DFT results

Crystal, Symmetry, Method, Calculated bandgap [eV], observed
ordered AlAs0.5Sb0.5, "P3m1, trigonal", HSE06@PBE, 0.93, -
wurtzite MgSe, P63mc, LDA, 2.32, "MgSe (zincblende, F-43m): band gap 4.0 eV"